First-principles data

compound, space group, system, theory, remark, substitution energy [eV]
Cu2Sb, "P4/nmm, no. 129", "Co atom occupying a Cu lattice site (CoCu) (12-fold site), 1-in-16 doping, with -1.5% equibiaxial strain parallel to (001)", DFT (PBE), -, 0.04
MAX-phase Nb2GaC, -, "B atom occupying a C lattice site (BC), 1 of 8 replaced", WC, doubtful: it includes the strain energy of another functional's geometry, 0.29
WVS2Se2, "P3m1, no. 156", "P atom occupying a S lattice site (P(S)) (next to 3 W), 1 of 8 replaced", rev-vdW-DF2, -, 1.75
MoRuAl4, Cmmm, "Zn substituting for Al (next to 9 Al, 2 Mo and 3 Ru), 1 in 24", MACE-MPA-0 (machine-learned potential), -, 0.92
Sb2Se3, -, "Sn atom occupying a Sb lattice site (SnSb) in a sheet, 1 of 14 replaced", DFT (PBE), doubtful: it includes the strain energy of another functional's geometry, -0.05
2H-Au, -, "substitutional Pd (PdAu), 1 of 36 replaced", MACE-MPA-0 (machine-learned potential), -, -0.30
A15 Nb3Ga, "Pm-3n, no. 223", "Zr atom occupying a Nb lattice site (ZrNb), 1 of 24 replaced", DFT (PBE), -, 0.02
kesterite-type Cu2ZnGeSe4, -, "Ag atom occupying a Cu lattice site (AgCu) (site 1 of 2), 1 of 8 replaced", DFT-LDA, -, 0.33
Zr2HCl, "P-4m2, no. 115", "Ti atom occupying a Zr lattice site (TiZr), 1 of 16 replaced", MACE-MPA-0 (machine-learned potential), doubtful: it relaxed to a cell whose proportions differ from the given one's by over 8%, 0.29
wurtzite InN, P63mc, "Pb substituting for In, 1 in 18", DFT (PBEsol), -, 1.72
InAl5N6, "P31m, no. 157", "Sn atom occupying an Al lattice site (SnAl) (site 1 of 2), 1 of 15 replaced", MACE-MPA-0 (machine-learned potential), -, 3.31
wurtzite AlN, P63mc, "C substituting for N, 1 in 18", SevenNet-0 (machine-learned potential), -, 3.80
SbSI, "Pnma, no. 62", "Se atom occupying a S lattice site (SeS), 1 of 8 replaced", DFT-LDA, doubtful: it includes the strain energy of another functional's geometry, 0.25
Ga7P6As, "Cm, no. 8", "Al atom occupying a Ga lattice site (AlGa) (site 2 of 4), 1 of 14 replaced", SCAN, doubtful: it includes the strain energy of another functional's geometry, -0.61
Pd2Si, "Fm-3m, no. 225", "Au atom occupying a Pd lattice site (AuPd), 1 of 16 replaced", DFT (PBE), doubtful: it includes the strain energy of another functional's geometry, 1.14
LaVGe3, "P63/mmc, no. 194", "K atom occupying a La lattice site (K(La)), 1 of 6 replaced", LAK, doubtful: it includes the strain energy of another functional's geometry, 2.44
CoNi3Si8, Cmmm, "Ge substituting for Si (next to 2 Co, 2 Ni and 6 Si), 1 in 16", PET-OMat-S (machine-learned potential), -, 0.58
SnOS, "P213, no. 198", "Sc atom occupying a Sn lattice site (ScSn), 1 of 8 replaced", PET-OMat-S (machine-learned potential), -, -3.98
ThTi2O6, "C2/c, no. 15", "Mn atom occupying a Ti lattice site (MnTi), 1 of 8 replaced", r²SCAN+rVV10, doubtful: it includes the strain energy of another functional's geometry, 3.89
Co2Al5, "P63/mmc, no. 194", "Zn atom occupying an Al lattice site (ZnAl) (next to 10 Al and 3 Co), 1 of 20 replaced", r2SCAN meta-GGA, -, 0.60
HfSiC2, "Cmc21, no. 36", "Bi atom occupying a Si lattice site (BiSi), ε_biaxial = +1.5%, strain plane (10-10) in the ordered-cell basis, doping level 1/8", PET-MAD-S 1.6 (machine-learned potential), -, 3.08
Ag5Pb2O6, "P-31m, no. 162", "Sn atom occupying a Pb lattice site (SnPb), 1 of 4 replaced", PET-OMat-S (machine-learned potential), -, -1.96
V3GeN, Cmcm, "C substituting for N, 1 in 6", DFT-LDA, doubtful: it includes the strain energy of another functional's geometry, 2.07
InGaO3, "R32, no. 155", "F atom occupying an O lattice site (FO) (next to 2 Ga), 1 of 24 replaced", r2SCAN meta-GGA, doubtful: it includes the strain energy of another functional's geometry, 0.43
InSb, "P3m1, no. 156", "Al atom occupying an In lattice site (AlIn), 1 of 18 replaced", PET-OMat-S (machine-learned potential), -, 0.01
ordered AlAs0.875Sb0.125, "C2, no. 5", "Ga atom occupying an Al lattice site (GaAl) (site 2 of 4), 1 of 16 replaced", PET-OMat-S (machine-learned potential), -, 0.23
L12 TaCo3, "Pm-3m, no. 221", "Sc atom occupying a Ta lattice site (ScTa), 1 of 8 replaced", DFT (PBEsol), -, 0.77
In3As2Sb, Pm, "Te substituting for Sb (site 1 of 2), 1 in 4", DFT (PBE), doubtful, -0.24
SnGe, P3m1, "Sb substituting for Ge (site 1 of 3), 1 in 12", LDA+SOC, doubtful: it includes the strain energy of another functional's geometry, 0.35
La2Al3In, Pmm2, "Hg substituting for Al (next to 3 Al), 1 in 12", DFT (PBE), doubtful: it includes the strain energy of another functional's geometry, -0.28
ordered Sc0.75In0.25N, "I4/mmm, no. 139", "Ge atom occupying an In lattice site (GeIn), 1 of 4 replaced", DFT (PBEsol), -, 0.50
AlSb, P3m1, "Si substituting for Al, 1 in 18", DFT-LDA, doubtful: it includes the strain energy of another functional's geometry, 1.44